First-principles data

rhombohedral lithium vanadium disulfide (R3m, #160) by r²SCAN => highest magnetic moment on any atom 1.24 Bohr magnetons, magnetization 0.00 T, FM stabilisation energy against the most favourable competing order -83 meV per magnetic atom
rhombohedral La2CuAlO6 (R-3, #148) by r2SCANh => highest magnetic moment on any atom 1.11 Bohr magnetons, magnetization 0.00 T, FM stabilisation energy against the most favourable competing order -14 meV per magnetic atom
half-Heusler MnIrSb by r²SCAN (remark: the magnetic order is undecided) => highest magnetic moment on any atom 3.80 Bohr magnetons, magnetization 0.70 T, magnitude of the spin polarisation P at the Fermi energy 17 %, FM stabilisation energy against the most favourable competing order 1 meV per magnetic atom; vs expt.: saturation moment per atom = 1.27 μB (C1_b half-Heusler)
orthorhombic Mn5RuAl3B6 (Amm2, #38) by r²SCAN => highest magnetic moment on any atom 2.36 Bohr magnetons, magnetization 0.00 T, magnitude of the spin polarisation P at the Fermi energy 0.00 %, FM stabilisation energy against the most favourable competing order -139 meV per magnetic atom
tetragonal BaTiHO2 (P4/mbm, #127) by r²SCAN => highest magnetic moment on any atom 0.61 Bohr magnetons, magnetization 0.00 T, FM stabilisation energy against the most favourable competing order -20.4 meV per magnetic atom
monoclinic LaCu2O4 (C2/c, #15) by r2SCAN+U (remark: the magnetic order is undecided) => highest magnetic moment on any atom 0.63 Bohr magnetons, magnetization 0.14 T, FM stabilisation energy against the most favourable competing order 1 meV per magnetic atom
orthorhombic CsYMnS3 (Cmcm, #63) by r2SCAN+rVV10 => highest magnetic moment on any atom 4.00 Bohr magnetons, magnetization 0.00 T, FM stabilisation energy against the most favourable competing order -82 meV per magnetic atom
rhombohedral Sr7LaPt2 (R-3m, #166) by r²SCAN => highest magnetic moment on any atom 0.06 Bohr magnetons, magnetization 0.02 T, magnitude of the spin polarisation P at the Fermi energy 6 %
cubic V3Cr3Ge2 (Ia-3d, #230) by r²SCAN => highest magnetic moment on any atom 1.07 Bohr magnetons, magnetization 0.08 T, magnitude of the spin polarisation P at the Fermi energy 3 %
monoclinic VWO4 (P21/c, #14) by r2SCAN+U => highest magnetic moment on any atom 1.57 Bohr magnetons, magnetization 0.53 T, magnitude of the spin polarisation P at the Fermi energy 100 %, FM stabilisation energy against the most favourable competing order 9 meV per magnetic atom
tetragonal Li2FeCoAs2 (P-4m2, #115) by r²SCAN => highest magnetic moment on any atom 2.88 Bohr magnetons, magnetization 0.00 T, magnitude of the spin polarisation P at the Fermi energy 0.00 %, FM stabilisation energy against the most favourable competing order -52 meV per magnetic atom
tetragonal MnCoAl2 (P4/mmm, #123) by r²SCAN => highest magnetic moment on any atom 2.89 Bohr magnetons, magnetization 0.60 T, magnitude of the spin polarisation P at the Fermi energy 10 %, FM stabilisation energy against the most favourable competing order 58 meV per magnetic atom